5-layer WSe2 with AbA CaC AcA CaC AbA stacking, stacking written from the bottom layer up, anion sites capitalized; r2SCAN+rVV10 (remark: not checked against measurements); vacuum-aligned CBM at fractional position 0.53 along Γ→K (top-side vacuum reference) -3.886 eV; projected weight of the lowest-energy conduction band state on layer 1 from the bottom 6 %; projected weight of the lowest-energy conduction band state on layer 2 from the bottom 25 %; projected weight of the lowest-energy conduction band state on layer 3 from the bottom 38 %; projected weight of the lowest-energy conduction band state on layer 4 from the bottom 25 %; projected weight of the lowest-energy conduction band state on layer 5 from the bottom 6 %
5-layer MoS2 slab with the stacking sequence AbA-BcB-CaC-AbA-BcB, stacking written from the bottom layer up, anion sites capitalized; HSE06 on r2SCAN+rVV10 geometries (remark: not checked against measurements); E_CBM(K) − E_vac (top side) -4.419 eV; projected weight of the lowest-energy conduction band state on layer 1 from the bottom 100 %; projected weight of the lowest-energy conduction band state on layer 2 from the bottom 0.00 %; projected weight of the lowest-energy conduction band state on layer 3 from the bottom 0.00 %; projected weight of the lowest-energy conduction band state on layer 4 from the bottom 0.00 %; projected weight of the lowest-energy conduction band state on layer 5 from the bottom 0.00 %